DFT results

2H-copper(I) gallium oxide / LDA / mean electron mass: 0.47 m_e
Ag2Y [I4/mmm] / PBE / density of states within about 0.2 eV of the Fermi level: 0.425 states/eV per atom / mean Fermi velocity: 5.588 10⁵ m/s